{"formula": "methylated amorphous SiO2 (a model of SiOCH), with 2.8 Si-CH3 and 1.4 OH per nm², carrying the product of O-H* + Ru(acac)2(CO)2 → O-Ru(acac)(CO)2* + Hacac", "case": "reaction Ru(acac)(CO)2* + H2 → RuH(CO)2* + Hacac, in-plane cell area 1.45 nm², pressure of the gas 10 Pa", "xc": "transition-state theory on HSE06-D3(BJ)//r2SCAN+rVV10", "remark": "not checked against measurements; one patch of a glass that a learned potential made; the slab may have a lower form", "Arrhenius activation energy of the reaction from the adsorbed state (250 °C) [eV]": 0.77, "log10 of the rate constant of the reaction from the adsorbed state in s⁻¹ (250 °C)": 5.3, "log10 of the reverse rate constant in s⁻¹ (250 °C)": 1.4, "Arrhenius activation energy of desorption of the gaseous product (250 °C) [eV]": 1.34, "log10 of the rate constant of desorption of the gaseous product in s⁻¹ (250 °C)": 5.1, "log10 of the reaction probability per collision (250 °C)": -7.6}
{"formula": "amorphous HfO2 surface with an OH density of 6.7 nm⁻²", "case": "reaction O-H* + HfCl4 → O-HfCl3* + HCl at a full inhibitor layer of FC6H4NH2 (bound by FC6H4NH2 + OH* → C6H5NF* + H2O; 3.3 per nm²), less one molecule per cell,, in-plane cell area 1.19 nm², pressure of the gas 10 Pa", "xc": "transition-state theory on optB88-vdW//r2SCAN+rVV10", "remark": "not checked against measurements; one patch of a glass that a learned potential made; with estimated vibrations", "Arrhenius activation energy of the reaction from the adsorbed state (250 °C) [eV]": 1.56, "log10 of the rate constant of the reaction from the adsorbed state in s⁻¹ (250 °C)": -1.9, "log10 of the reverse rate constant in s⁻¹ (250 °C)": 7.7, "log10 of the reaction probability per collision (250 °C)": 0.0}
{"formula": "amorphous MoO3 with 4.1 OH per nm² (a model of molybdenum's native oxide), carrying the product of O-H* + Ru(EtCp)(dmpd) → O-Ru(EtCp)* + Hdmpd", "case": "reaction Ru(EtCp)* + H2 → RuH(EtCp)* + H* (with that H on an atom that held the fragment), in-plane cell area 1.46 nm², pressure of the gas 10 Pa", "xc": "transition-state theory on r2SCAN+rVV10", "remark": "not checked against measurements; from a constrained structure, not a true saddle; one patch of a glass that a learned potential made; the precursor's own reaction is doubtful; with estimated vibrations", "Arrhenius activation energy of the reaction from the adsorbed state (250 °C) [eV]": 0.78, "log10 of the prefactor of the reaction from the adsorbed state in s⁻¹ (250 °C)": 10.8, "log10 of the rate constant of the reaction from the adsorbed state in s⁻¹ (250 °C)": 3.3, "log10 of the reverse rate constant in s⁻¹ (250 °C)": 4.1, "log10 of the forward rate per site in s⁻¹, ignoring the reverse reaction (250 °C)": -4.1}
{"formula": "β-Si3N4(0001) with 6.0 OH and 6.0 NH per nm², carrying the product of Mo(cht)(CO)3 → Mo(cht)(CO)2* + CO", "case": "reaction Mo(cht)(CO)2* + H2 → Mo(cht)(CO)2(H2) (which leaves the surface), in-plane cell area 1.50 nm², pressure of the gas 10 Pa", "xc": "transition-state theory on optB88-vdW//r2SCAN+rVV10", "remark": "not checked against measurements; the precursor's own reaction is doubtful; the slab has a lower form", "Arrhenius activation energy of the reaction from the adsorbed state (250 °C) [eV]": 0.69, "log10 of the rate constant of the reaction from the adsorbed state in s⁻¹ (250 °C)": 4.9, "log10 of the reverse rate constant in s⁻¹ (250 °C)": 8.8, "Arrhenius activation energy of desorption of the gaseous product (250 °C) [eV]": 0.65, "log10 of the rate constant of desorption of the gaseous product in s⁻¹ (250 °C)": 11.6, "log10 of the reaction probability per collision (250 °C)": -7.7}
{"formula": "clean W(110) surface", "case": "reaction MoCl5 → MoCl5* (between the inhibitors) at a full inhibitor layer of butanethiol (bound by BuSH → C4H9S* + ½ H2; 6.1 per nm²), less one molecule per cell,, in-plane cell area 1.48 nm², pressure of the gas 10 Pa", "xc": "transition-state theory on r2SCAN+rVV10", "remark": "not checked against measurements; from a constrained structure, not a true saddle; the adsorbed precursor is ionized, so this holds only at about one per cell; the inhibitors move aside, over an unknown barrier; the reference layer relaxed to a lower form; the top may be a constrained point on the way into the layer; with estimated vibrations", "Arrhenius activation energy of the reaction from the adsorbed state (400 °C) [eV]": 0.62, "log10 of the prefactor of the reaction from the adsorbed state in s⁻¹ (400 °C)": 12.2, "log10 of the rate constant of the reaction from the adsorbed state in s⁻¹ (400 °C)": 7.5}
{"formula": "clean Cu(111) surface", "case": "reaction HfCp(NMe2)3 → C11H22HfN3* + H* (by C-H scission; HfCp(NMe2)3 = (cyclopentadienyl)tris(dimethylamido)hafnium) at a full inhibitor layer of isopropanol (bound by iPrOH → C3H7O* + ½ H2; 3.4 per nm²), in-plane cell area 1.48 nm², pressure of the gas 10 Pa", "xc": "transition-state theory on optB88-vdW//r2SCAN+rVV10", "remark": "not checked against measurements; the inhibitors move aside, over an unknown barrier; with estimated vibrations", "Arrhenius activation energy of the reaction from the adsorbed state (250 °C) [eV]": 1.10, "log10 of the rate constant of the reaction from the adsorbed state in s⁻¹ (250 °C)": 2.1, "log10 of the reaction probability per collision (250 °C)": -9.7}
{"formula": "clean TiN(100)", "case": "reaction [C6H6N]* + TiBr4 → Br* + [C6H6N]TiBr3 at a full inhibitor layer of aniline (bound by aniline → C6H6N* + ½ H2; 4.5 per nm²), in-plane cell area 1.78 nm², pressure of the gas 10 Pa", "xc": "transition-state theory on optB88-vdW//r2SCAN+rVV10", "remark": "not checked against measurements; with estimated vibrations", "Arrhenius activation energy of the reaction from the adsorbed state (400 °C) [eV]": 2.17, "log10 of the rate constant of the reaction from the adsorbed state in s⁻¹ (400 °C)": -4.2, "log10 of the reaction probability per collision (400 °C)": -17.8}
{"formula": "clean Ru(0001) surface", "case": "reaction Co(CO)3(NO) → Co(CO)2(NO)* + CO*, in-plane cell area 1.01 nm², pressure of the gas 10 Pa", "xc": "transition-state theory on rev-vdW-DF2//r2SCAN+rVV10", "remark": "this method missed its lab check on sticking probabilities; the saddle may be that of another motion", "Arrhenius activation energy of the reaction from the adsorbed state (250 °C) [eV]": 0.19, "log10 of the rate constant of the reaction from the adsorbed state in s⁻¹ (250 °C)": 11.6, "log10 of the reverse rate constant in s⁻¹ (250 °C)": 9.6, "log10 of the forward rate per site in s⁻¹, ignoring the reverse reaction (250 °C)": 4.2}
{"formula": "wurtzite CoO(0001) with 5.7 bridging OH per nm² (a model of cobalt's native oxide), carrying the product of O-H* + Mo(NtBu)2(NMe2)2 → O-Mo(NtBu)2(NMe2)* + HNMe2", "case": "reaction Mo(NtBu)2(NMe2)* + H2 → MoH(NtBu)2* + HNMe2, 1.40 nm² cell, gas at 10 Pa", "xc": "transition-state theory on rev-vdW-DF2//r2SCAN+rVV10", "remark": "not checked against measurements; the reference surface relaxed to a lower form; this method nearly closes the oxide's gap; with estimated vibrations", "Arrhenius activation energy of the reaction from the adsorbed state (250 °C) [eV]": 1.26, "log10 of the rate constant of the reaction from the adsorbed state in s⁻¹ (250 °C)": -2.0, "log10 of the reverse rate constant in s⁻¹ (250 °C)": 1.3, "Arrhenius activation energy of desorption of the gaseous product (250 °C) [eV]": 0.95, "log10 of the rate constant of desorption of the gaseous product in s⁻¹ (250 °C)": 8.8, "log10 of the reaction probability per collision (250 °C)": -14.6}
{"formula": "amorphous Al2O3 surface with an OH density of 7.2 nm⁻²", "case": "reaction [C6H5N]H* + MoO2(acac)2 → [C6H5N]MoO2(acac)* + Hacac (MoO2(acac)2 = bis(acetylacetonato)dioxomolybdenum) at a full inhibitor layer of aniline (bound by aniline + OH* → C6H6N* + H2O; 4.5 per nm²), in-plane cell area 1.11 nm², pressure of the gas 10 Pa", "xc": "transition-state theory on optB88-vdW//r2SCAN+rVV10", "remark": "not checked against measurements; crowded by its periodic images; from a constrained structure, not a true saddle; one patch of a glass that a learned potential made; the slab has a lower form; with estimated vibrations", "Arrhenius activation energy of the reaction from the adsorbed state (250 °C) [eV]": 4.70, "log10 of the rate constant of the reaction from the adsorbed state in s⁻¹ (250 °C)": -35.2}
{"formula": "bare NiAl(110)", "case": "reaction MoOCl4 → MoCl4* + O*, 0.92 nm² cell, gas at 10 Pa", "xc": "transition-state theory on rev-vdW-DF2//r2SCAN+rVV10", "remark": "this method missed its lab check on sticking probabilities; a higher saddle may lie on the way", "Arrhenius activation energy of the reaction from the adsorbed state (250 °C) [eV]": 0.48, "log10 of the rate constant of the reaction from the adsorbed state in s⁻¹ (250 °C)": 7.9, "log10 of the reverse rate constant in s⁻¹ (250 °C)": 7.0, "log10 of the forward rate per site in s⁻¹, ignoring the reverse reaction (250 °C)": 4.2}
{"formula": "Si(100)-(2×1), with one H on each dimer atom, carrying the product of MoOF4 → MoOF4* (with new covalent bonds, with further changes of bonds)", "case": "reaction MoF4(μ-O)* + H2 → MoHF3(μ-O)* + HF, 1.18 nm² cell, gas at 10 Pa", "xc": "transition-state theory on rev-vdW-DF2//r2SCAN+rVV10", "remark": "not checked against measurements; a higher saddle may lie on the way; other bonds change too; the precursor's own reaction is doubtful; the saddle may be that of another motion", "Arrhenius activation energy of the reaction from the adsorbed state (250 °C) [eV]": 0.75, "log10 of the rate constant of the reaction from the adsorbed state in s⁻¹ (250 °C)": 6.5, "log10 of the reverse rate constant in s⁻¹ (250 °C)": 12.6, "log10 of the reaction probability per collision (250 °C)": -7.9}